Sr3IrO6 (space group P2_1/c) by r²SCAN+rVV10 → energy of formation -2.34 eV/atom
B2AsP (space group P-4m2) by HSE06 → energy of formation -0.28 eV/atom